First-principles data

pyridine adsorbed on α-quartz SiO2(0001) with 9.7 geminal silanols per nm² (coverage 0.70 per nm², intact) was studied in rev-vdW-DF2//r²SCAN+rVV10 (remark: the same calculation in r2SCAN+rVV10 missed its lab check), where its adsorption energy (negative if bound) equals -0.64 eV.